DFT-r2SCAN gives Zn₃Ni₁₂Hf [P4/mmm, no. 123] a spontaneous magnetization of 0.28 T and a spin polarization P at the Fermi energy of -66 %.

DFT-r2SCAN gives Be₂PuLiH₈ [P3̄, no. 147] a spontaneous magnetization of 0.53 T and a spin polarization P at the Fermi energy of 100 %.

DFT-r2SCAN gives NpK₆O₆ [R3̄, no. 148] a spontaneous magnetization of 0.048 T.

DFT-r2SCAN predicts that BaCa2LaRu [P4/mmm] has a spontaneous magnetization of 0.067 T and a spin polarization P at the Fermi energy of -27 %.